Simulation summary

A Ga vacancy (charge -3; 3.4 Å into the GaN from the interface at the Ga face (0001) of GaN; nearest its centre are N at 2.1 Å, N at 2.2 Å and N at 2.2 Å) in a stack of GaN(0001)–Al$_2$O$_3$ interface structure was studied in PBEsol on HSE06 geometries (remark: atoms' shifts narrowly missed their lab check; one small model of the interface; the glass has partly ordered; includes a wider rearrangement of the stack), where its defect-induced N 1s core-level binding-energy shift without final-state effects, for an individual atom 2.1 Å from the defect centre equals -2.38 eV, its average initial-state N 1s BE shift due to the defect for the 2 atoms in the lower-valued of 2 groups 2.2 Å from its center equals -2.37 eV, its initial-state N 1s core-level shift (CLS) in binding energy due to the defect for a single atom at 2.2 Å from its centre (higher in value of 2 inequivalent sites there) equals -2.26 eV, its defect-induced initial-state Ga 2p core-level shift averaged over 3 atoms at 3.1 Å from the defect centre, 3rd highest of the 3 groups at that distance equals -1.26 eV, its initial-state Ga 2p chemical shift caused by the defect, mean over 2 atoms at d = 3.1 Å from the defect's centre, the 2nd highest of 3 groups there equals -1.20 eV and its defect-induced ΔE$_B$(Ga 2p) (initial state, one atom 3.1 Å from the defect center, highest of 3 distinct values there) equals -1.11 eV.
Within PBEsol on HSE06 geometries, an N vacancy (charge +1; 4.0 Å into the amorphous Si3N4 from the interface at the N face (000-1) of Al0.25Ga0.75N; nearest its centre are Si at 1.3 Å, N at 2.1 Å and Si at 2.2 Å) in a stack of polar-oriented Al$_{0.25}$Ga$_{0.75}$N with Si$_3$N$_4$ overlayers (remark: atoms' shifts narrowly missed their lab check; one small model of the interface) is found to have a defect-induced N 1s core-level binding-energy shift without final-state effects, for an individual atom 2.7 Å from the defect centre of 0.64 eV, a defect-induced N 1s core-level binding-energy shift without final-state effects, for an individual atom 2.8 Å from the defect centre of 0.59 eV, an average initial-state N 1s BE shift due to the defect for the 2 atoms in the lower-valued of 2 groups 3.0 Å from its center of 0.39 eV, an initial-state N 1s core-level shift (CLS) in binding energy due to the defect for a single atom at 3.0 Å from its centre (higher in value of 2 inequivalent sites there) of 0.49 eV, a defect-induced Si 2p core-level binding-energy shift without final-state effects, for an individual atom 3.0 Å from the defect centre of 0.80 eV and a defect-induced Si 2p core-level binding-energy shift without final-state effects, for an individual atom 3.1 Å from the defect centre of 0.40 eV.
An N dangling bond (backed by three Ga) (charge -1; 0.9 Å into the GaN from the interface at the N face (000-1) of GaN; nearest its centre are N at 0.0 Å, Ga at 1.9 Å and Ga at 1.9 Å) in a stack of GaN(0001)–HfO$_2$ interface structure was studied in PBEsol on HSE06 geometries (remark: atoms' shifts narrowly missed their lab check; one small model of the interface), where its defect-induced N 1s core-level binding-energy shift without final-state effects, for an individual atom 0.0 Å from the defect centre equals -1.20 eV, its initial-state ΔBE(Ga 2p) due to the defect (single atom, 3rd highest ΔBE of 3 site types 1.9 Å from defect center) equals -0.61 eV, its defect-induced initial-state Ga 2p binding-energy shift for one atom 1.9 Å from the defect center (2nd highest value among 3 site types at that distance) equals -0.51 eV, its defect-induced ΔE$_B$(Ga 2p) (initial state, one atom 1.9 Å from the defect center, highest of 3 distinct values there) equals -0.42 eV, its defect-induced Hf 4f core-level binding-energy shift without final-state effects, for an individual atom 2.6 Å from the defect centre equals -0.14 eV and its change in N 1s binding energy on introducing the defect (initial-state model, 2-atom average at 3.0 Å from the defect centre) equals -0.33 eV.
Interstitial O (charge 0; 2.9 Å into the amorphous Si3N4 from the interface; nearest its centre are O at 0.0 Å, Si at 1.6 Å and Si at 1.6 Å) in a stack of SiO2 on Si3N4 was studied in PBEsol on HSE06 geometries (remark: atoms' shifts narrowly missed their lab check; one small model of the interface; atoms move off their sites), where its defect-induced ΔE$_B$(N 1s) (initial state, one atom 2.7 Å from the defect center, highest of 3 distinct values there) equals 0.93 eV, its defect-induced N 1s core-level binding-energy shift without final-state effects, for an individual atom 3.0 Å from the defect centre equals -0.03 eV, its defect-induced O 1s core-level binding-energy shift without final-state effects, for an individual atom 3.0 Å from the defect centre equals -0.06 eV, its initial-state contribution to the defect-induced Si 2p binding-energy shift ΔE$_B$ of an individual atom 3.2 Å from the defect center (algebraically lower of 2 distinct shifts at that distance) equals -0.40 eV, its initial-state Si 2p core-level shift (CLS) in binding energy due to the defect for a single atom at 3.2 Å from its centre (higher in value of 2 inequivalent sites there) equals -0.04 eV and its defect-induced Si 2p core-level binding-energy shift without final-state effects, for an individual atom 3.3 Å from the defect centre equals -0.11 eV.